Simulation summary

Crystal  Case  Method  Remark  Result
In-Ga-Zn oxide (amorphous, 1:4:1 metal atomic ratio)  H atom (neighbours Ga at 1.82 Å (which has 4 O), Ga at 1.85 Å (5 O); nearest O at 2.64 and 2.69 Å) at an O vacancy holding one H (charge 0; as H on metal; the missing O was bonded to 2 Ga; nearest metals Ga at 1.7 Å, Ga at 2.1 Å, Ga at 2.7 Å, Zn at 2.8 Å and Zn at 3.1 Å)  LAK on r2SCAN geometries  not checked against measurements; a learned potential made the glass; it may ionize in a larger cell; this form is never the stable one in HSE06  ¹H isotropic hyperfine coupling constant 123 MHz; smallest-magnitude eigenvalue of the ¹H hyperfine matrix 116 MHz; ¹H HFCC (intermediate-magnitude principal component) 116 MHz; principal hyperfine parameter A_ii of ¹H (largest in magnitude) 137 MHz
aluminum interstitial in amorphous HfAl2O5  E_F halfway between the valence and conduction band edges  DD-PBE0 on r2SCAN geometries  not checked against measurements; a learned potential made the glass  stable charge state q 3 e
a bilayer of SnSSe (Se-Sn-S from the bottom) on PtSe2 in AbC AcB stacking  sites lettered from the bottom, anions in capitals, strained to a common lattice  optB86b-vdW  not checked against measurements  electrostatic potential jump from the vacuum below to the vacuum above -117.1 mV; wavenumber of the rigid-layer shear mode 16.0 cm⁻¹; interlayer breathing mode frequency in the rigid-layer approximation 25.3 cm⁻¹
the gas-phase dissociative ionization e⁻ + SiF(NMe2) → SiF + NMe2⁺ (rearranged) + 2 e⁻  -  ωB97M-V//ωB97X-D3(BJ)  not checked against measurements  thermochemical threshold at 0 K 9.97 eV
bare GaAs(110)  Si atom (in SiH3; bonded to 3 H, and to As of the surface) of the adsorbed product of the step SiH3(NiPr2) → SiH3* + NiPr2*, coverage 0.74 per nm²  r2SCAN on r2SCAN+rVV10 geometries  the product may have lower forms  initial-state Bader charge of Si (no core hole) 2.33 e; final-state Bader charge of Si, including the core-hole charge 1.16 e; ΔN_Bader of the adsorbate (core-hole state minus ground state, overestimates charge transfer) 0.90
bare Ir(111)  ordered monolayer of the phosphonic acid C10H6F17O3P (R-PO(OH)2 → RPO3H* + ½ H2, R = 1H,1H,2H,2H-perfluorodecyl)  rev-vdW-DF2  not checked against measurements; a thicker slab probably binds a little more strongly; a small difference, which magnifies errors  ΔE per added molecule (2.24 → 2.62 molecules/nm², ΔE < 0 favorable) -2.0 eV; ΔE per added molecule (2.62 → 3.14 molecules/nm², ΔE < 0 favorable) -3.0 eV
single Ag adatom on monolayer h-BN under 3% of biaxial tension  -  rev-vdW-DF2  the same calculation in r2SCAN+rVV10 missed its lab check on metal adatoms  adatom adsorption energy, E_ads = E(slab+atom) − E(slab) − E(atom) -0.203 eV
silicon  substitutional gold atom adjacent to a substitutional nitrogen atom, total magnetic moment 2 μB for q = 0 and 1 μB for q = -1  DD-r2SCAN  the spin is unsure; such values missed their lab check  vertical optical emission energy, conduction band to defect, charge 0 before capture 0.27 eV; E_abs for electron photoemission to the conduction band from q = -1 (vertical) 0.58 eV; E_em^vert (h⁺ capture, initial q = -1) 0.57 eV; E_opt (vertical), hole photoionization to the valence band from charge 0 0.88 eV